r2SCAN run on PtGaO2 in R-3m finished: permittivity at 633 nm (ε1) = 0.73, permittivity at 633 nm (ε2) = 3.8
r2SCAN run on HfPd2Cu in P4/mmm finished: permittivity at 633 nm (ε1) = 5.6, permittivity at 633 nm (ε2) = 19
r2SCAN run on Y2TiPt3Ga4 in P-4m2 finished: permittivity at 633 nm (ε1) = -4.8, permittivity at 633 nm (ε2) = 17
r2SCAN run on Sc5PdGa2 in I4/mcm finished: permittivity at 633 nm (ε1) = -5.5, permittivity at 633 nm (ε2) = 14
r2SCAN run on Ca2MgIr2 in Immm finished: permittivity at 633 nm (ε1) = 0.86, permittivity at 633 nm (ε2) = 13
r2SCAN run on RhPdPtSn in Pmmm finished: permittivity at 633 nm (ε1) = -3.1, permittivity at 633 nm (ε2) = 29
r2SCAN run on Pd5Au2Te in I4/mmm finished: permittivity at 633 nm (ε1) = -7.6, permittivity at 633 nm (ε2) = 23
r2SCAN run on YPt2ZnGa in I-4m2 finished: permittivity at 633 nm (ε1) = -9.7, permittivity at 633 nm (ε2) = 12
r2SCAN run on MgAgZn2 in I-4m2 finished: permittivity at 633 nm (ε1) = -22, permittivity at 633 nm (ε2) = 25
r2SCAN run on NbZnAl2 in I-4m2 finished: permittivity at 633 nm (ε1) = 9.8, permittivity at 633 nm (ε2) = 15
r2SCAN run on CrMnCuAu in I-4m2 finished: permittivity at 633 nm (ε1) = 2.6, permittivity at 633 nm (ε2) = 20
r2SCAN run on SrPd2In in R-3m finished: permittivity at 633 nm (ε1) = -3.3, permittivity at 633 nm (ε2) = 6.6
r2SCAN run on Mg3Zn13 in Amm2 finished: permittivity at 633 nm (ε1) = -34, permittivity at 633 nm (ε2) = 10
r2SCAN run on TbPt2Sn in P6_3/mmc finished: permittivity at 633 nm (ε1) = -3.0, permittivity at 633 nm (ε2) = 11
r²SCAN+rVV10 run on Pd2TeSe3 in C2/m finished: permittivity at 633 nm (ε1) = -14, permittivity at 633 nm (ε2) = 28
r2SCAN run on ScZrGa3 in Cmcm finished: permittivity at 633 nm (ε1) = 6.4, permittivity at 633 nm (ε2) = 17